First-principles data

Within r2SCAN molecular dynamics, the recoil ejection of F from the surface of Si(100)-(2×1), with one Cl on each dimer atom, then modified (Cl replaced by F: 1.7 per nm²) (kick along the outward normal to the F atom, which has 1 F-Si bond to the surface and lies 0.44 Å below the highest atom, 1.18 nm² cell at 0 K, one trajectory after a recoil of 6.889 eV) is found to have an outward normal displacement of F at t = 6.74 fs of 0.53 angstrom, an outward normal displacement of F at t = 14.89 fs of 1.06 angstrom, an outward normal displacement of F at t = 25.29 fs of 1.59 angstrom, an outward normal displacement of F at t = 36.22 fs of 2.02 angstrom, an outward normal displacement of F at t = 52.19 fs of 2.53 angstrom and an outward normal displacement of F at t = 70.47 fs of 3.04 angstrom.